formula	space group	system	theory	remark	axial hyperfine parameter b of ⁹¹Zr (defined by A∥ = a + 2b) [MHz]
m-zirconium dioxide	-	Cl$_{O}$–Ta$_{Zr}$, charge +1, spin 1/2, on the O site with 3 Zr at a mean 2.09 Å, about C1 symmetry, nucleus: Zr with 7 O at 2.04 to 2.32 Å, 4.0 Å from the atom with the most spin	PBEsol on HSE06 geometries	hardly checked against measurements for such a metal; the isotropic part lacks core polarization	1.31
HZO (HfZrO$_{4}$)	Pc, No. 7	F$_{O}$–W$_{Hf}$, polar orthorhombic phase, Hf and Zr in alternate (001) planes, charge -1, spin 1, on the O site with 2 Hf and 1 Zr at a mean 2.11 Å, about C1 symmetry, nucleus: Zr with 7 O at 2.04 to 2.28 Å, 3.39 Å from the atom with the most spin	DFT-HSE06	hardly checked against measurements for such a metal; the isotropic part lacks core polarization	0.49
zirconium orthosilicate (ZrSiO$_{4}$)	I4$_{1}$/amd, No. 141	Al$_{Si}$–V$_{O}$, charge +2, spin 1/2, about C1 symmetry, nucleus: Zr with 8 O at 2.10 to 2.28 Å, 2.24 Å from the atom with the most spin	PBEsol on HSE06 geometries	the isotropic part lacks core polarization	0.27
monoclinic hafnia	P2$_{1}$/c, No. 14	Sc$_{Hf}$–Zr$_{Hf}$, charge 0, spin 1/2, about C1 symmetry, nucleus: Zr with 7 O at 2.02 to 2.28 Å, part of the defect, 3.77 Å from the atom with the most spin	DD-PBE0 on HSE06 geometries	the isotropic part lacks core polarization	-0.09
2H-aluminum nitride	-	Si$_{Al}$–Zr$_{Al}$, charge +1, spin 1/2, about C1 symmetry, nucleus: Zr with 5 N at 2.03 to 2.73 Å, part of the defect and with the most spin	PBEsol on HSE06 geometries	hardly checked against measurements for such a metal; the orbital term is left out, and may be large; the isotropic part lacks core polarization	16.8